Simulation summary

| Compound | Space group | Theory | Lowest optical phonon at the zone centre (negative if imaginary) [cm⁻¹] |
|---|---|---|---|
| Ga5PAs3Sb | R3m | r²SCAN | 40.63 |
| ZrSc2CaO6 | R-3 | GGA-PBEsol | 155.5 |